Simulation summary

## CdO [Fm-3m]
DFT (r2SCAN) results
ρ: 8.18 g/cm^3
energy relative to competing phases: -339 meV/atom
cohesive energy of the solid: 3.21 eV per atom
experiment: density = 8.1 g/cm³ (298 K), cohesive energy = 148 kcal/mol

## Ag₃SF [R3]
DFT (r2SCAN) results
ρ: 6.82 g/cm^3
cohesive energy of the solid: 3.04 eV per atom

## LuAu2In [Fm-3m]
DFT (r2SCAN) results
ρ: 14.05 g/cm^3
energy relative to competing phases: 10 meV/atom
cohesive energy of the solid: 4.12 eV per atom
density of states at the Fermi energy: 0.39 per eV per atom

## RbVMo₂O₈ [P-3m1]
r²SCAN+U results
ρ: 3.60 g/cm^3
energy relative to competing phases: 1 meV/atom